First-principles data

Bi3SbAs4Se4 (Cm) by r2SCAN+D3(BJ) -> mean distance from Bi to its 5 nearest neighbours 2.896 Å, mean distance from Sb to its 5 nearest neighbours 2.876 Å
As₂BiSbSe₂ (C2/m, monoclinic) by r2SCAN+D3(BJ) -> mean distance from Bi to its 5 nearest neighbours 2.888 Å, mean distance from Sb to its 5 nearest neighbours 2.872 Å